Computed values

Formula; Symmetry; Case; Functional; Remark; E_f − E_f,min for C sites, Rh-rich limit bounded by zero native defect formation energy [eV]; E_f − E_f,min for C sites, Si-rich limit bounded by zero native defect formation energy [eV]; Relative formation energy of C (most stable site = 0) at chemical potentials midway between the two limits [eV]
RhSi; #198; C in an interstitial position neighboring a vacant Rh site, in a hole beside the vacant site; r²SCAN; not checked against measurements; 2.62; 0.00; 0.68